DFT results

Formula	Space group	Case	Theory	Valence band maximum below the vacuum level [eV]
chalcopyrite lithium indium telluride(110) surface	I-42d, No. 122	6.9 Å film	DFT-PBE	5.48
Hf4PtS8Se2	Cm, No. 8	2D sheet, 1 layer	DFT-PBE	5.97
SnGeTe2	P4/mmm	(110) surface, 12.2 Å film	DFT-PBEsol	4.18
ZrCoBi(110) surface	F-43m, No. 216	8.8 Å film	DFT-r2SCAN	4.09
ordered Sn0.5Ge0.25Si0.25(11-20) surface	R3m, No. 160	8.5 Å film, hydrogen-capped	DFT-PBEsol	4.50
InGaO3(0001) surface	R-3, No. 148	18.8 Å film	HSE06@PBE	7.50
Mg2ZnO3(010) surface	C2/m, No. 12	9.1 Å film	DFT-PBE	5.16
Cs3HBr2(11-20) surface	P-6m2, No. 187	4.9 Å film	PBE+D3	3.56